Computed values

Task: estimate the LDA result for the (010) surface of Li2BrI in Cm (10.8 Å film) (remark: doubtful: it includes the strain energy of another functional's geometry).
Answer: γ_surf 0.25 J m-2

Q: What does PBEsol give for a (100)-oriented samarium scandium oxide surface in Pnma (film 5.7 angstroms in thickness)?
A: The γ_surf is 1.15 J m-2.

Task: estimate the r²SCAN result for a (10-10)-oriented HfNiAl surface in P-62m (film 11.8 angstroms in thickness).
Answer: γ_surf 2.43 J m-2

Task: estimate the HSE06 result for a (110)-oriented Pt3Ag5 surface in P4/mmm (film 4.0 angstroms in thickness) (remark: doubtful: it includes the strain energy of another functional's geometry).
Answer: γ_surf 1.30 J m-2

Task: estimate the HSE06 result for the (100) surface of NbCuAl in I4mm (8.6 Å film) (remark: doubtful: it includes the strain energy of another functional's geometry).
Answer: γ_surf 2.24 J m-2

Task: estimate the r²SCAN result for the (001) surface of YRu4P2 in P42/mnm (3.7 Å film).
Answer: γ_surf 2.17 J m-2

Q: What does r²SCAN give for a (100)-oriented Fe2Co5Si surface in Pbam (film 4.8 angstroms in thickness)?
A: The γ_surf is 2.45 J m-2.

Task: estimate the PBEsol result for the (11-20) surface of Ga3N2P in P3m1 (8.5 Å film).
Answer: γ_surf 0.74 J m-2

Q: What does r²SCAN give for a (110)-oriented Ti3Ru surface in Fm-3m (film 4.4 angstroms in thickness)?
A: The γ_surf is 2.03 J m-2.

Q: What does PET-MAD-S 1.6 (machine-learned potential) give for a (110)-oriented Fr3IrF6 surface in Fm-3m (film 13.6 angstroms in thickness) (remark: doubtful: the cells may differ in a second way, such as a distortion that only some of them made, so their differences needn't come from the stated change)?
A: The γ_surf is 0.20 J m-2.

Task: estimate the LDA result for a (110)-oriented Ti3Co2Cu surface in P4/mmm (film 6.3 angstroms in thickness) (remark: doubtful: it includes the strain energy of another functional's geometry).
Answer: γ_surf 2.29 J m-2

Q: What does PBEsol give for a (101)-oriented ordered Hf2.5Ti0.5Rh2 surface in P4/mmm (film 9.6 angstroms in thickness)?
A: The γ_surf is 2.47 J m-2.

Q: What does PBEsol give for a (11-20)-oriented BaNi3 surface in R-3m (film 6.1 angstroms in thickness)?
A: The γ_surf is 1.35 J m-2.

Q: What does MS0 give for the (010) surface of Ag2GeTe3 in Imm2 (13.1 Å film) (remark: doubtful: it includes the strain energy of another functional's geometry)?
A: The γ_surf is 0.20 J m-2.

Q: What does r²SCAN+SOC give for a (10-10)-oriented MgScGa surface in P63/mmc (film 12.3 angstroms in thickness)?
A: The γ_surf is 1.67 J m-2.

Q: What does r²SCAN give for the (010) surface of Hf3TaNb2C6 in C2/m (9.6 Å film)?
A: The γ_surf is 3.54 J m-2.

Task: estimate the PBEsol result for a (010)-oriented FeBi2SnO6 surface in P21/c (film 12.0 angstroms in thickness).
Answer: γ_surf 0.69 J m-2

Task: estimate the SG4 result for a (110)-oriented Zr5Zn4Ga surface in P4/mmm (film 8.7 angstroms in thickness) (remark: doubtful: it includes the strain energy of another functional's geometry).
Answer: γ_surf 1.79 J m-2

Task: estimate the WC result for the (001) surface of BaCuGa2 in Cmcm (14.2 Å film) (remark: doubtful: it includes the strain energy of another functional's geometry).
Answer: γ_surf 1.01 J m-2

Q: What does HSE06 give for a (100)-oriented LuPd2Si surface in Pnma (film 3.6 angstroms in thickness) (remark: doubtful: it includes the strain energy of another functional's geometry)?
A: The γ_surf is 1.62 J m-2.

Q: What does r²SCAN give for a (11-20)-oriented Ta4C2N surface in R-3m (film 4.7 angstroms in thickness)?
A: The γ_surf is 3.17 J m-2.

Task: estimate the MACE-MPA-0 (machine-learned potential) result for the (101) surface of SrNi4In2 in I4/mcm (8.3 Å film).
Answer: γ_surf 1.05 J m-2

Q: What does PBEsol give for a (11-20)-oriented BaCeN2 surface in P63/mmc (film 5.5 angstroms in thickness)?
A: The γ_surf is 0.94 J m-2.

Q: What does r²SCAN+SOC give for a (010)-oriented Pd5Au surface in C2/m (film 16.6 angstroms in thickness) (remark: doubtful: it includes the strain energy of another functional's geometry)?
A: The γ_surf is 1.76 J m-2.

Q: What does PBEsol give for a (110)-oriented AuAlS2 surface in P2/c (film 6.3 angstroms in thickness)?
A: The γ_surf is 0.53 J m-2.

Task: estimate the PET-MAD-S 1.6 (machine-learned potential) result for the (100) surface of V4Mo5 in I4/mmm (9.1 Å film).
Answer: γ_surf 3.32 J m-2

Task: estimate the r²SCAN result for the (100) surface of Ti2Pt3Zn in C2/m (4.1 Å film).
Answer: γ_surf 1.87 J m-2

Q: What does r²SCAN give for a (11-20)-oriented Ga4NP3 surface in P3m1 (film 5.5 angstroms in thickness)?
A: The γ_surf is 0.70 J m-2.

Q: What does r²SCAN give for a (001)-oriented Mg4LaIr2 surface in P42/mnm (film 10.0 angstroms in thickness)?
A: The γ_surf is 1.26 J m-2.

Task: estimate the TM result for the (100) surface of HfRuNiSi2 in I-4m2 (3.8 Å film) (remark: doubtful: it includes the strain energy of another functional's geometry).
Answer: γ_surf 2.48 J m-2

Task: estimate the PBEsol result for the (001) surface of ZrNbSb in I4/mmm (14.9 Å film).
Answer: γ_surf 1.10 J m-2

Q: What does HSEsol give for a (010)-oriented MoNiP surface in Pnma (film 10.9 angstroms in thickness) (remark: doubtful: it includes the strain energy of another functional's geometry)?
A: The γ_surf is 2.32 J m-2.